Computed values

Compound  Case  Method  Average of the Mo–O(alcohol) bond lengths [Å]  Average Mo–O(carboxyl) bond length [Å]  Mean bond length ⟨Mo–O_w⟩ [Å]  Number of hydrogen bonds accepted from the solute by outer-shell water molecules  n_HB accepted from outer-shell waters
aqueous [Mo(C6H5O7)(H2O)3]  octahedral, quartet, ligand bound by 1 alcohol O and 2 carboxyl O, protonated at carboxyl O; ligand, in any protonation state: citrate  B3LYP-D4/C-PCM with 12 explicit outer waters  2.057  2.088  2.170  6  7